Crystal & Case & Theory & Remark & Result \\
\hline
a 2-atom Pt cluster on graphene & lowest form found, unreacted with the surface & rev-vdW-DF2 & the same calculation in r2SCAN+rVV10 missed its lab check & cluster binding energy per atom vs. separated adatoms on the surface (positive = bound) 0.66 eV; binding energy of one atom to the rest of the adsorbed cluster, relative to an isolated adatom (positive if bound) 1.31 eV; energy per atom relative to the bulk metal 3.38 eV \\
amorphous InGaZnO4 (cooled at 3 K/ps) & O atom (bonded to 2 In and 2 Zn; 3.13 Å from the defect) at an O vacancy holding one H (charge -1; as H on metal; the missing O was bonded to 2 In, 1 Ga and 1 Zn; nearest metals Zn at 1.7 Å, Ga at 1.7 Å, In at 2.0 Å, In at 2.3 Å and Zn at 3.2 Å) & LAK on r²SCAN geometries & such values missed their lab check; a learned potential made the glass; it may ionize in a larger cell; metals trap two of the electrons, and in HSE06 such forms are almost never as stable as charge +1 & C_Q (e²qQ/h) of ¹⁷O -2.33 MHz \\
the reaction MoH(EtCp)* → MoH* + (EtCp)* on Mo(110) & - & optB88-vdW//rev-vdW-DF2 & this method puts whole depositions too far uphill & energy change of the surface reaction, each species adsorbed on its own 0.16 eV \\
gaseous ZrF4(AsH3) & name: (arsine)tetrafluorozirconium & ωB97M-V//ωB97X-D3(BJ) & - & RMS orbital radius of the additional electron in the relaxed negative ion 2.3 angstrom \\
amorphous indium gallium zinc oxide with an atomic ratio of In:Ga:Zn = 1:1:4 & Zn atom (bonded to 4 O; 2.80 Å from the defect) at interstitial H (charge +1; as a hydroxyl; nearest metals Zn at 2.4 Å, Zn at 2.4 Å, Zn at 2.5 Å, Zn at 2.7 Å and Zn at 2.8 Å) & r²SCAN & not checked against measurements; a learned potential made the glass; without the cell's charged background, about 0.2 eV higher per unit of positive charge; with the core hole its sign may differ & Zn 1s XPS binding energy shift (initial-state approximation) referenced to the mean of all Zn sites in the defect-free film -0.31 eV; change in the atom's initial-state Zn 1s binding energy on introducing the defect -0.13 eV \\
clean Cu(111) surface & RuO4 adsorbed, 0.88 nm² of surface per supercell & optB88-vdW//r²SCAN+rVV10 & not checked against measurements & molecular E$_{ads}$, negative for exothermic adsorption -2.70 eV \\
bare Ge(100)-p(2×2) buckled-dimer surface & etch step (*Ge)2(*GeBr)GeBr → the surface without it + GeBr2(g) (GeBr2 leaving, with its neighbour's Br; once the site has reacted with 1 Br2), periodic surface cell, 1.28 nm² in area & r²SCAN+rVV10 & this method missed its lab check on desorption; for the first to leave a perfect terrace & ΔE$_{rxn}$ including desorption of the products 3.99 eV \\
amorphous Al$_{2}$O$_{3}$ on an amorphous SiO$_{2}$ substrate & Si atom (bonded to 3 O at 1.64 to 1.72 Å and 1 Al at 2.58 Å; 1.3 Å from the defect's centre; 0.2 Å into the amorphous SiO2 from the interface) at an O vacancy (charge 0; 0.5 Å into the amorphous SiO2 from the interface) in a stack & PBEsol ΔSCF on HSE06 geometries & atoms' shifts narrowly missed their lab check; one small model of the interface; the frozen core made Si's shifts 12% too large in test molecules & core-level shift (CLS) of Si 2p from its mean binding energy inside the pristine (defect-free) amorphous SiO$_{2}$ -0.79 eV; silicon 2p chemical shift excluding final-state screening, referred to the average photoemission line inside the amorphous SiO$_{2}$ film without the defect -0.11 eV; Si 2p final-state shift, referenced to the mean peak position in the interior of the pristine amorphous SiO$_{2}$ -0.68 eV \\